At the r²SCAN+U+rVV10 level, monoclinic Cl9Cs3InV2 (C2/m, monoclinic) shows an average electron effective mass of 29.00 m_0.
At the r²SCAN+rVV10 level, monoclinic C4H10N2 (P21/c, monoclinic) shows an average electron effective mass of 2.80 m_0.
According to DFT (r2SCAN), CaZrO3 (Cmcm) has an average electron effective mass of 0.69 m_0.
At the r²SCAN+rVV10 level, triclinic C36H36N2Si2 (P-1, triclinic) shows an average electron effective mass of 3.10 m_0.
At the r²SCAN+rVV10 level, BaCu2SnSe3S (P1) shows an average electron effective mass of 0.27 m_0.
According to r²SCAN+rVV10, orthorhombic C6H4KN3O3S (P212121, orthorhombic) has an average electron effective mass of 3.80 m_0.
At the r²SCAN+rVV10 level, cubic Br6Fr2Po (Fm-3m, cubic) shows an average electron effective mass of 0.46 m_0.
According to r²SCAN+U, monoclinic Mn2Na2NiO6 (C2/m, monoclinic) has an average electron effective mass of 3.00 m_0.
At the DFT (r2SCAN) level, orthorhombic Cu2O3Sr (Cmmm, orthorhombic) shows an average electron effective mass of 3.10 m_0.
According to r²SCAN+rVV10, monoclinic Cl5LiNaPu (C2/c, monoclinic) has an average electron effective mass of 16.00 m_0.
According to r²SCAN+rVV10, monoclinic C14H13N3O3 (Cc, monoclinic) has an average electron effective mass of 6.10 m_0.
At the r²SCAN+U level, tetragonal FeGeO4Zn (P4122, tetragonal) shows an average electron effective mass of 0.32 m_0.